Computed values

formula & space group & functional & remark & net spin moment [Bohr magnetons per atom] \\
\hline
LiNb₂S₄ & P3̄m1 & r²SCAN & - & 0.00 \\
AuScSe₂ & R3̄m & r²SCAN & - & 0.00 \\
KZn₄SnAs₂ & P6̄m2 & r²SCAN & - & 0.00 \\
YNiPb & Pnma & r²SCAN & - & 0.00 \\
ordered In₀.₅Ga₀.₅S & R3m & rev-vdW-DF2 & - & 0.00 \\
BeB₂S₄ & I4̄ & r²SCAN & - & 0.00 \\
LiCuO & F-43m & r²SCAN & - & 0.00 \\
LiMg₂In & P4/mmm & r²SCAN & - & 0.00 \\
CsHg₂Cl₅ & I4/mcm & r2SCAN+rVV10 & - & 0.00 \\
YPd3Si2 & Imma & r²SCAN & - & 0.00 \\
KSc(SO4)2 & P-3 & r2SCAN+rVV10 & - & 0.00 \\
ScNi₂Si₂ & I4/mmm & PBE & - & 0.00 \\
TaPt₃ & Pm3̄m & r²SCAN & the magnetic order is undecided & 0.00 \\
YRhSn & P6̄2m & r²SCAN & - & 0.00 \\
KBr3 & Pnnm & r2SCAN+rVV10 & - & 0.00 \\
Ra₂YSbO₆ & Fm3̄m & r²SCAN & - & 0.00 \\